Calculated properties

Task: estimate the PBEsol on HSE06 geometries result for a substitutional Zr impurity at the Al site paired with a substitutional C impurity at the Al site in α-Al2O3 (R-3c) (charge -1, spin 1/2, about C1 symmetry, nucleus: O with 3 Al at 1.77 to 1.88 Å, 2.45 Å from the atom with the most spin) (remark: this charge is never the stable one).
Answer: isotropic ¹⁷O hyperfine coupling a -23.5 MHz, axial ¹⁷O hyperfine coupling b (A∥ = a + 2b) -5.40 MHz, quadrupole coupling eQVzz/h of ¹⁷O 3.00 MHz and net spin on the atom (in its Voronoi cell) 0.034 electrons

Q: What does DD-PBE0 on HSE06 geometries give for the O self-interstitial paired with a substitutional Zr impurity at the Ga site in β-Ga2O3 (C2/m) (charge 0, spin 1/2, on the Ga site with 6 O at a mean 2.00 Å, about C1 symmetry, nucleus: O with 3 Ga at 1.81 to 1.97 Å, 4.41 Å from the atom with the most spin) (remark: this charge is never the stable one)?
A: The isotropic ¹⁷O hyperfine coupling a is -13.3 MHz, the axial ¹⁷O hyperfine coupling b (A∥ = a + 2b) is -4.14 MHz, the quadrupole coupling eQVzz/h of ¹⁷O is 6.53 MHz and the net spin on the atom (in its Voronoi cell) is 0.022 electrons.

Q: What does DD-PBE0 on HSE06 geometries give for an oxygen divacancy in zircon (ZrSiO4) (charge +1, spin 1/2, about C2v symmetry, nucleus: O with 1 Si at 1.63 Å and 2 Zr at 2.05 to 2.29 Å, 5.52 Å from the atom with the most spin, mean of 2 alike)?
A: The isotropic ¹⁷O hyperfine coupling a is -5.96 MHz, the axial ¹⁷O hyperfine coupling b (A∥ = a + 2b) is -0.48 MHz, the quadrupole coupling eQVzz/h of ¹⁷O is -3.04 MHz and the net spin on the atom (in its Voronoi cell) is 0.003 electrons.

Q: What does r²SCAN on HSE06 geometries give for Cl on O's site next to Ge on Zr's site in monoclinic ZrO2 (P21/c) (charge 0, spin 1/2, on the O site with 3 Zr at a mean 2.09 Å, about C1 symmetry, nucleus: O with 1 Ge at 1.82 Å and 2 Zr at 2.06 to 2.17 Å, 1.82 Å from the atom with the most spin) (remark: this charge is never the stable one; in a test radical the isotropic part was over 25% off the all-electron value)?
A: The isotropic ¹⁷O hyperfine coupling a is -31.3 MHz and the axial ¹⁷O hyperfine coupling b (A∥ = a + 2b) is -8.25 MHz.

Q: What does HSE06 hybrid DFT give for a substitutional Mg impurity at the Hf site paired with a substitutional La impurity at the Hf site in ordered Hf0.5Zr0.5O2 (Pc) (polar orthorhombic phase, Hf and Zr in alternate (001) planes, charge 0, spin 1/2, about C1 symmetry, nucleus: O with 2 Zr at 2.09 to 2.10 Å, 1 O at 2.15 Å and 1 Hf at 2.58 Å, with the most spin) (remark: a lower, rearranged state exists)?
A: The isotropic ¹⁷O hyperfine coupling a is -47.4 MHz, the axial ¹⁷O hyperfine coupling b (A∥ = a + 2b) is -96.6 MHz, the quadrupole coupling eQVzz/h of ¹⁷O is -9.72 MHz, the field-gradient asymmetry η is 0.15, the net spin on the atom (in its Voronoi cell) is 0.609 electrons and the net s spin on the atom (in its PAW sphere) is 0.010 electrons.

Task: estimate the r²SCAN on HSE06 geometries result for a substitutional Si impurity at the Hf site paired with a substitutional Si impurity at the Hf site in monoclinic HfO2 (P21/c) (charge -1, spin 1/2, about C1 symmetry, nucleus: O with 1 Si at 1.70 Å and 2 Hf at 2.11 to 2.15 Å, 1.7 Å from the atom with the most spin) (remark: this charge is never the stable one; in a test radical the isotropic part was over 25% off the all-electron value).
Answer: isotropic ¹⁷O hyperfine coupling a -31.5 MHz and axial ¹⁷O hyperfine coupling b (A∥ = a + 2b) -8.07 MHz

Q: What does r²SCAN on HSE06 geometries give for Al on Si's site next to Hf on Si's site in α-quartz SiO2 (P3221) (charge 0, spin 1/2, about C1 symmetry, nucleus: O with 1 Al at 1.79 Å and 1 Hf at 2.01 Å, with the most spin) (remark: HSE06, which gave the structure, may spread the hole too far; in a test radical the isotropic part was over 25% off the all-electron value)?
A: The isotropic ¹⁷O hyperfine coupling a is -74.2 MHz and the axial ¹⁷O hyperfine coupling b (A∥ = a + 2b) is -90.2 MHz.

Task: estimate the r²SCAN on HSE06 geometries result for a H interstitial defect paired with a substitutional Al impurity at the Y site in C-type Y2O3 (charge +2, spin 1/2, on the Y site with 6 O at a mean 2.28 Å, about C1 symmetry, nucleus: O with 1 Al at 1.82 Å and 3 Y at 2.37 to 2.60 Å, 2.83 Å from the atom with the most spin) (remark: in a test radical the isotropic part was over 25% off the all-electron value).
Answer: isotropic ¹⁷O hyperfine coupling a -10.7 MHz and axial ¹⁷O hyperfine coupling b (A∥ = a + 2b) -11.5 MHz

Q: What does HSE06 hybrid DFT give for Ag on Zn's site next to a vacancy of O in wurtzite ZnO (P63mc) (charge +2, spin 1/2, about Cs symmetry, nucleus: O with 4 Zn at 1.90 to 2.08 Å, 3.02 Å from the atom with the most spin)?
A: The isotropic ¹⁷O hyperfine coupling a is -10.3 MHz, the axial ¹⁷O hyperfine coupling b (A∥ = a + 2b) is -2.43 MHz, the quadrupole coupling eQVzz/h of ¹⁷O is -0.82 MHz, the field-gradient asymmetry η is 0.10, the net spin on the atom (in its Voronoi cell) is 0.015 electrons and the net s spin on the atom (in its PAW sphere) is 0.001 electrons.

Task: estimate the PBEsol on HSE06 geometries result for Tc on Ti's site in rutile TiO2 (P42/mnm) (charge +2, spin 1/2, about C2 symmetry, nucleus: O with 1 Tc at 1.89 Å and 2 Ti at 2.04 to 2.07 Å, 1.89 Å from the atom with the most spin, mean of 4 alike).
Answer: isotropic ¹⁷O hyperfine coupling a 1.19 MHz, axial ¹⁷O hyperfine coupling b (A∥ = a + 2b) -10.4 MHz, quadrupole coupling eQVzz/h of ¹⁷O -2.04 MHz and net spin on the atom (in its Voronoi cell) 0.058 electrons

Task: estimate the r²SCAN on HSE06 geometries result for a substitutional N impurity at the O site paired with a substitutional N impurity at the O site in cubic Mg1 O1 (Fm-3m) (charge -1, spin 1/2, about D2h symmetry, nucleus: O with 6 Mg at 2.05 to 2.16 Å, 3.02 Å from the atom with the most spin, mean of 4 alike) (remark: in a test radical the isotropic part was over 25% off the all-electron value).
Answer: isotropic ¹⁷O hyperfine coupling a 3.15 MHz and axial ¹⁷O hyperfine coupling b (A∥ = a + 2b) -0.36 MHz

Q: What does DD-PBE0 on HSE06 geometries give for the O vacancy paired with a substitutional Hf impurity at the La site in A-La2O3 (charge -3, spin 1, on the O site with 4 La at a mean 2.39 Å, about Cs symmetry, nucleus: O with 4 La at 2.35 to 2.48 Å, 5.91 Å from the atom with the most spin) (remark: the ground state is unsure)?
A: The isotropic ¹⁷O hyperfine coupling a is -3.31 MHz, the axial ¹⁷O hyperfine coupling b (A∥ = a + 2b) is -0.30 MHz, the quadrupole coupling eQVzz/h of ¹⁷O is -0.67 MHz and the net spin on the atom (in its Voronoi cell) is 0.006 electrons.

Task: estimate the DD-PBE0 on HSE06 geometries result for a substitutional W impurity at the Sn site in tetragonal rutile SnO2 (charge +1, spin 1/2, about D2h symmetry, nucleus: O with 3 Sn at 2.06 Å, 3.61 Å from the atom with the most spin, mean of 4 alike) (remark: sensitive to the k-mesh).
Answer: isotropic ¹⁷O hyperfine coupling a -1.08 MHz, axial ¹⁷O hyperfine coupling b (A∥ = a + 2b) 0.23 MHz, quadrupole coupling eQVzz/h of ¹⁷O 6.71 MHz and net spin on the atom (in its Voronoi cell) 0.001 electrons

Task: estimate the PBEsol on HSE06 geometries result for a substitutional Ti impurity at the Hf site paired with a substitutional P impurity at the Si site in hafnon (HfSiO4) (charge -3, spin 1, about C1 symmetry, nucleus: O with 1 Si at 1.60 Å, 1 Ti at 2.10 Å and 1 Hf at 2.13 Å, 2.1 Å from the atom with the most spin).
Answer: isotropic ¹⁷O hyperfine coupling a 6.39 MHz, axial ¹⁷O hyperfine coupling b (A∥ = a + 2b) -0.05 MHz, quadrupole coupling eQVzz/h of ¹⁷O -2.40 MHz and net spin on the atom (in its Voronoi cell) 0.045 electrons

Task: estimate the HSE06 hybrid DFT result for a substitutional Pt impurity at the Ti site in antiferrodistortive SrTiO3 (charge -1, spin 1/2, about C1 symmetry, nucleus: O with 1 Ti at 1.79 Å, 1 Pt at 2.17 Å and 3 Sr at 2.54 to 2.77 Å, 2.17 Å from the atom with the most spin) (remark: some of the distortion may be the host's own).
Answer: isotropic ¹⁷O hyperfine coupling a -134 MHz, axial ¹⁷O hyperfine coupling b (A∥ = a + 2b) -16.2 MHz, quadrupole coupling eQVzz/h of ¹⁷O -2.67 MHz, field-gradient asymmetry η 0.20, net spin on the atom (in its Voronoi cell) 0.110 electrons and net s spin on the atom (in its PAW sphere) 0.015 electrons

Q: What does HSE06 hybrid DFT give for a H interstitial defect paired with a substitutional Y impurity at the Ge site in α-quartz GeO2 (charge +1, spin 1/2, about C1 symmetry, nucleus: O with 1 Ge at 1.79 Å and 1 Y at 3.03 Å, with the most spin) (remark: a lower, rearranged state exists)?
A: The isotropic ¹⁷O hyperfine coupling a is -37.7 MHz, the axial ¹⁷O hyperfine coupling b (A∥ = a + 2b) is -138 MHz, the quadrupole coupling eQVzz/h of ¹⁷O is -14.5 MHz, the field-gradient asymmetry η is 0.83, the net spin on the atom (in its Voronoi cell) is 0.956 electrons and the net s spin on the atom (in its PAW sphere) is 0.012 electrons.